1. aqueous conversion of [NiF4(H2O)2]⁻ (octahedral, doublet) to [NiF4(H2O)]⁻ (trigonal bipyramidal, quartet), atom balance closed with H2O(liq): PBE0-D3(BJ)/SMD//B3LYP-D4 with no outer waters (remark: not checked against measurements) standard-state Gibbs free energy change (25 °C) 3.4 kJ mol⁻¹